| formula | space group | system | method | remark | result |
|---|---|---|---|---|---|
| Rb2SnZn2Te4 | C2/m | - | DFT-PBEsol | doubtful | average electron effective mass 0.40 m_e |
| ZrSiGe$_{2}$O$_{8}$ | Immm | at 5 GPa | rigid-ion Morse (force field) | - | lowest optical-branch frequency at the BZ center (negative for an imaginary mode) -202.7 cm-1 |